Computed values

Q: What does HSE06+D3(BJ) give for a neutral scandium interstitial ($\mathrm{Sc_{i}}$) in ScHf$_3$Te$_8$ (C2/m) (relative to the pure elements, supercell of 24 atoms) (remark: doubtful: it includes the strain energy of another functional's geometry)?
A: The formation enthalpy is -3.33 eV.